Simulation summary

[r2SCAN+rVV10] CdCl2 (I-42d): net magnetic moment μ = 0.00 μB/atom
[r2SCAN, against HSE06's band edges] alpha-strontium metasilicate (C2/c), bromine at an interstitial site (Br(i)): donor ionization energy ΔED from the conduction band edge = 4.97 eV, acceptor level above the VBM = 2.01 eV, depth of the defect's deepest level from the nearer band edge = 2.01 eV
[r²SCAN] tetragonal beryllium perrhenate (P-4m2), treated as non-magnetic: ρ = 3.07 g cm⁻³, cohesive energy of the solid = 5.65 eV/atom
[r2SCAN+rVV10] CaPo (Fm-3m): V/N = 34.4 Å3/atom
[r2SCAN+rVV10] Cu2ZnIn2S5 (I-42d), (105) surface: surface formation energy = 0.77 J/m^2
[HSE06] rhombohedral scandium oxide (R-3): calculated minimum vertical gap between the valence and conduction bands = 6.09 eV [measured: Sc2O3 (Ia-3): band gap 6.0 eV (approximate)]
[r²SCAN] orthorhombic Zr2Te (Pnma), (101) facet: work function = 3.29 eV
[r2SCAN+rVV10, for its lowest face] tetragonal Mg2Rh (I4/mmm): γs = 0.70 J/m^2, WF = 3.24 eV
[r²SCAN] ReOs (Pmma), (100) surface: work function = 4.99 eV
[r²SCAN] orthorhombic Y2CoSn6 (Cmmm), (010) facet: r2SCAN E_ads(H2, molecular) = -0.19 eV
[r²SCAN] Pd2HfGa (Fm-3m), (110) surface: surface formation energy = 1.51 J/m^2
[r2SCAN+rVV10] orthorhombic Cu2MgIn2S5 (C222_1), neutral sulfur vacancy (V(S)): vacancy-induced change in total magnetic moment = 0.00 Bohr magnetons
[r²SCAN] Zr3InC2 (P63/mmc): net magnetic moment μ = 0.00 μB/atom
[r2SCAN+rVV10] orthorhombic ZnBeSe2 (Pna2_1): V/N = 19.6 Å3/atom
[r2SCAN+rVV10] orthorhombic KCu2NbSe4 (Ama2), (010) facet: surface formation energy = 0.22 J/m^2
[r2SCAN+U] tetragonal Ba24TiV7O40 (I-4m2) (remark: the magnetic order is undecided): net magnetic moment μ = 0.01 μB/atom
[r²SCAN] L21 Co2VAl: modulus of rigidity (G) = 122 GPa, modulus of elasticity in tension = 306 GPa
[r²SCAN] rutile iridium oxide: net magnetic moment μ = 0.00 μB/atom
[r2SCAN+rVV10] monoclinic FeTaSe3 (P2_1/m): highest magnetic moment on any atom = 2.71 Bohr magnetons, magnetization = 0.00 T, absolute spin polarisation at the Fermi level = 0.00 %, E(lowest non-FM order) − E(FM) = -140 meV per magnetic atom
[r²SCAN] Ni7Ge4 (Cmcm): ρ = 8.88 g cm⁻³, decomposition energy ΔEd (compound minus competing phases) = 18 meV/atom, cohesive energy of the solid = 4.62 eV/atom, D(EF) = 0.59 per eV per atom
[r²SCAN] tetragonal FeBe3Cd4Sn8P16 (I-4): incompressibility = 71 GPa
[r²SCAN] orthorhombic TiTaN (Pmn2_1): V/N = 12.7 Å3/atom
[r²SCAN] cubic Nb8BC7 (Fm-3m), treated as non-magnetic: ΔHf = -0.64 eV/atom
[evGW0] orthorhombic BaCaSn (Pnma): calculated band gap = 0.80 eV
[r2SCAN+rVV10] cubic ScHf3N4 (Pm-3m): V/N = 11.4 Å3/atom
[HSE06] orthorhombic Sm2TlTe (Cmcm) (remark: 4f levels left out): calculated band gap = 0.00 eV
[HSE06, as a correction to r2SCAN+rVV10] cubic zinc polonide (F-43m), (110) facet: IP (HSE06) = 5.06 eV, HSE06 electron affinity = 4.53 eV
[r²SCAN] kotulskite (PdTe) (P63/mmc), (10-10) surface: work function = 4.93 eV
[r²SCAN] orthorhombic ZrTiMo (Imma), (121) facet: surface formation energy = 2.11 J/m^2
[r2SCAN+rVV10] cubic Hf7WN8 (Fm-3m): V/N = 11.3 Å3/atom
[r2SCAN+rVV10] InTa2S4 (Imm2): net magnetic moment μ = 0.00 μB/atom
[r²SCAN] orthorhombic Sc4GeTe3 (Cmmm), neutral tellurium vacancy (V(Te)), Te-rich: defect formation energy = 3.78 eV